DFT results

trigonal NaGa3N3H(11-20) surface (P3m1, No. 156) was studied in r²SCAN, where its ionization energy equals 3.67 eV. trigonal Mo2CF2(0001) surface (P-3m1, No. 164) was studied in r²SCAN+D4, where its ionization energy equals 5.17 eV. Within r²SCAN+rVV10, tetragonal CsAsTe(110) surface (P-421c, No. 114) is found to have an ionization energy of 4.10 eV. monoclinic ScBO3(010) surface (P21/c, No. 14) was studied in r²SCAN, where its ionization energy equals 7.09 eV. Within r²SCAN, half-Heusler ZrCoSb(110) surface (no spin) is found to have an ionization energy of 4.03 eV. Within r²SCAN, the (001) surface of Li2MgTa2Nb2O8 (P2/m) is found to have an ionization energy of 1.51 eV. Within r²SCAN, monoclinic Hg2WO4(010) surface (Pc, No. 7) is found to have an ionization energy of 6.48 eV. orthorhombic MgNiTiO(PO4)2(001) surface (Pnma, No. 62) was studied in r²SCAN+U, where its ionization energy equals 7.21 eV. rhombohedral ScSiTe3(0001) surface (R-3, No. 148) was studied in r²SCAN+rVV10, where its ionization energy equals 5.66 eV. The (100) surface of CsRbLuGaO4 (I-4) was studied in r²SCAN, where its ionization energy equals 3.42 eV. orthorhombic SiPF7(100) surface (Pmn21, No. 31) was studied in r²SCAN+rVV10, where its ionization energy equals 8.06 eV. rhombohedral SrSn2Sb2(0001) surface (R-3m, No. 166) was studied in r²SCAN+rVV10, where its ionization energy equals 3.80 eV. monoclinic SnGeS2(001) surface (P21, No. 4) was studied in r²SCAN+rVV10, where its ionization energy equals 5.76 eV. β-SbO2(100) surface (C2/c, No. 15) was studied in r²SCAN+rVV10, where its ionization energy equals 6.23 eV. Within r²SCAN+rVV10, the (100) surface of KAgSe2 (P4/mbm) is found to have an ionization energy of 5.71 eV. Within r²SCAN, tetragonal TiO2(103) surface (P42/nmc, No. 137) is found to have an ionization energy of 8.18 eV. Experiment gives TiO2 (phase not stated) an ionisation energy of 7.3 eV. Within r²SCAN, monoclinic NaCa2Zn4N4F(001) surface (P21/m, No. 11) is found to have an ionization energy of 3.33 eV. A (100) slab of monoclinic Cu(CO)(HF)(BF4) (P21/m, No. 11) was studied in r²SCAN+U+rVV10, where its ionization energy equals 6.75 eV. Within r²SCAN, tetragonal Ca4GeN4(110) surface (I-4, No. 82) is found to have an ionization energy of 1.75 eV. Within r²SCAN, tetragonal NaAsTe2(100) surface (I41md, No. 109) is found to have an ionization energy of 4.93 eV. orthorhombic MgTe2(101) surface (Pnnm, No. 58) was studied in r²SCAN, where its ionization energy equals 5.36 eV. orthorhombic Sr2CeO4(111) surface (Pbam, No. 55) was studied in r²SCAN, where its ionization energy equals 4.25 eV. Within r²SCAN+D4, rhombohedral SbSiTe3(0001) surface (R-3, No. 148) is found to have an ionization energy of 4.95 eV. tetragonal Si7Se2(001) surface (I-4m2, No. 119) was studied in r²SCAN+rVV10, where its ionization energy equals 5.10 eV. Within r²SCAN+rVV10, tetragonal InAl4Bi2Sb3(001) surface (I-4m2, No. 119) is found to have an ionization energy of 4.61 eV. Within r²SCAN+rVV10, tetragonal BiZnAlSe4(110) surface (P4/nnc, No. 126) is found to have an ionization energy of 5.33 eV. The (001) surface of Pb4Sn2VSbO13 (P21) was studied in r²SCAN, where its ionization energy equals 6.11 eV. Within r²SCAN, monoclinic CsZr2Ti3NbO13(100) surface (P21/m, No. 11) is found to have an ionization energy of 7.01 eV. Within r²SCAN+rVV10, the (0001) surface of TlYTe2 (R-3m) is found to have an ionization energy of 3.87 eV. Within r²SCAN+rVV10, CuAu-type InGaAs2(112) surface is found to have an ionization energy of 5.13 eV. The (0001) surface of CsScP2Se6 (P312) was studied in r²SCAN+rVV10, where its ionization energy equals 3.88 eV. Within r²SCAN+rVV10, the (111) surface of Bi2Se3 (Fddd) is found to have an ionization energy of 5.70 eV.